CrN (chromium nitride) [I4/m], (101) facet, 8.5 Å thick / PBEsol / net magnetization 0.38 μB/atom
Co7Ni [Fm-3m] / MS0 / net magnetization 1.63 μB/atom
CrCuSe4Sn [Imma] / GAM / net magnetization 0.43 μB/atom
Mn2ZnAl [P4/mmm] / LDA / net magnetization 1.28 μB/atom
Mn3RhTe8 [R-3m], 2D sheet, 1 monolayer / rVV10 / net magnetization 0.68 μB/atom
FeMoO4Cl [P4/nmm] / HSE03 (remark: not the ground state) / net magnetization 0.71 μB/atom
ordered ScZr0.5Ti0.5Co2 [P4/mmm] / PBEsol (remark: doubtful) / net magnetization 0.12 μB/atom
CePd2Si2, (100) film, about 8 Å thick / r²SCAN / net magnetization 0.19 μB/atom
ilmenite nickel titanate, (11-20) facet, 7.5 Å thick / LDA+U (remark: not the ground state) / net magnetization 0.40 μB/atom
Al3Co2Ni [P3m1] / r²SCAN / net magnetization 0.49 μB/atom
Al4Ir2Mn, (0001) surface slab, about 13 Å thick, orientation given in the ordered crystal's axes, with indium in place of the outermost aluminum / r2SCAN+SOC / net magnetization 0.47 μB/atom
Cu3NiPt [Imm2], (010) facet, 3.5 Å thick / PBEsol+SOC / net magnetization 0.10 μB/atom